Calculated properties

With TASK, we obtain for a sheet of PbFeO₃ (R3̄, #148) (number of layers: 2) a net moment of 0.80 μB/atom.
Calculations on the (110) surface of Al₃Rh₂Nb (P4/mmm, #123) (t_film = 4.2 Å) with rev-vdW-DF2 yield a density of states within about 0.2 eV of the Fermi level of 0.451 states/eV per atom.
Calculations on a sheet of Pt₃SnS₈ with TASK yield an electron affinity of 4.51 eV.
Calculations on the (100) surface of Au2Cu2Sn (P4/mbm) (3.5 Å film) with r2SCAN yield a computed band gap of 0.00 eV.
Calculations on Zn substituting for B (site 1 of 6) in B₈N₃P₄As (Pmm2, #25) (with 6.25% zinc) with DD-r2SCANH (remark: doubtful: a missing or small moment may come from starting with too little spin, or none) yield a computed gap between filled and empty levels of 0.000 eV, a net spin moment of the cell of 0.000 μB and a largest spin moment on one atom of 0.000 μB.
Calculations on CoFeSc₄Si₂Ge₂ (Cm, #8) with PBEsol yield a bulk modulus of 124 GPa.
Calculations on the (110) surface of Rh₅ZrSc₄ (P4/mmm, #123) (t_film = 9.1 Å) with HSE06 yield a work function of 4.02 eV.
With PBEsol, we obtain for Zr substituting for Ti in GaZn₂Ir₄Ti (P4/mmm, #123) (sublattice concentration 1/4) a substitution energy of 0.29 eV.
With r2SCAN+D3(BJ), we obtain for a neutral S vacancy (site 1 of 2) in TeS (P2₁2₁2₁, #19) (32 atoms/cell) a mean outward shift of the defect site's first shell of neighbours of -0.105 Å and a largest shift of a host atom of 1.190 Å.
With r2SCAN+SOC, we obtain for Zr substituting for Ti in AlCoTi (I4mm, #107) (sublattice concentration 1/9) a density of states within about 0.4 eV of the Fermi level of 0.892 states/eV per atom.
Calculations on the (110) surface of AlIrMnNb (F4̄3m, #216) (t_film = 4.3 Å) with HSE06 yield a net moment of 0.62 μB/atom.
Calculations on the (110) surface of CuNi₃ (P4/mmm, #123) (t_film = 5.2 Å) with r2SCAN+rVV10 yield a net moment of 0.55 μB/atom.
With r2SCAN, we obtain for Nb substituting for Mo (next to 8 Mo and 4 Ni) in CuNiPtMo₉ (P4mm, #99) (sublattice concentration 1/36) a substitution energy of -0.07 eV.
With PBEsol, we obtain for the (100) surface of Pd₂Pt₄V (C2/m, #12) (t_film = 8.6 Å) a surface energy of 2.33 J/m2.
Calculations on the (010) surface of Al2MnWO8 (Cmmm) (9.7 Å film) with AM05 (remark: doubtful: it includes the strain energy of another functional's geometry) yield a surface energy of 0.49 J/m2.
With HSE06, we obtain for SnMn₂Sr₂O₈ (C2/m, #12) a net moment of 0.46 μB/atom.
Calculations on a neutral Te vacancy (next to 4 Sr and 2 Y) in YSr₄Te₅ (I4/m, #87) (30-atom simulation cell, with respect to the elemental phases) with PBEsol yield a defect formation energy of 3.90 eV.
Calculations on neutral antisite Co on the Ni sublattice (next to 9 Co and 3 Ni) in Ni₃Co₁₃ (Amm2, #38) (32-atom simulation cell, Ni-rich chemical potentials) with PET-OMat-S (machine-learned potential) yield a defect formation energy of 0.01 eV.
With PBEsol, we obtain for Cs2Rh2Se3S (Cm) (remark: doubtful) a mean electron mass of 0.30 m_e.
With HSE06, we obtain for Sn₂InPd₂Au (P3̄m1, #164) (remark: doubtful: it includes the strain energy of another functional's geometry) an energy of formation of -0.36 eV/atom.
With MS-B86bl, we obtain for the (101) surface of Ag₄Au₅Ge (P4/mmm, #123) (t_film = 11.4 Å) a density of states within about 0.2 eV of the Fermi level of 0.319 states/eV per atom.
Calculations on TaTiGe (I4/mmm, #139) with r2SCAN yield a density of states within about 0.4 eV of the Fermi level of 0.569 states/eV per atom.
With SevenNet-0 (machine-learned potential), we obtain for MnFe2Pt4Ni4 (Immm) an energy of formation of -0.10 eV/atom.
Calculations on Na₂KP (Pmmn, #59) with PBEsol yield a volume of 27.5 Å³/atom.